Simulation summary

DFT (PBEsol) predicts that a Fe_V center in Ta₂NbVN₄ (P6̄m2, No. 187) (site fraction 1/4) has a ΔE_sub of 3.01 eV.
r2SCAN+SOC predicts that Bi substituting for Ge in ZrNiGe (P4/nmm) (1 in 8) has a ΔE_sub of 1.85 eV.